Simulation summary

Ta$_2$CoS$_6$ in P-1, triclinic
functional: r2SCAN+rVV10
enthalpy of formation: -0.91 eV atom⁻¹

Y$_5$N$_4$ in P2$_1$, monoclinic
functional: DFT-r2SCAN
enthalpy of formation: -1.73 eV atom⁻¹

NiSi$_9$ in R-3m, rhombohedral
functional: DFT-r2SCAN
enthalpy of formation: -0.09 eV atom⁻¹

Zn$_4$MgTe$_5$ in R3m, rhombohedral
functional: HSE06+D3
enthalpy of formation: -0.60 eV atom⁻¹